oxygen-vacancy–hydrogen complex near the amorphous SiO2/amorphous InGaZnO4 interface (model no. 2), distance from interface 1 into the amorphous SiO2: 1.7 Å | r2SCAN meta-GGA (remark: one site in one model; includes a wider rearrangement of the stack; the passivant doesn't stay bonded at the defect; binding against interstitial H probably comes from the glass's unlike sites, not an attraction; an unsure charge correction; not checked against measurements) | binding energy relative to interstitial H 5.0 Å into amorphous SiO2, bound positive, midgap Fermi level of amorphous InGaZnO4: 1.64 eV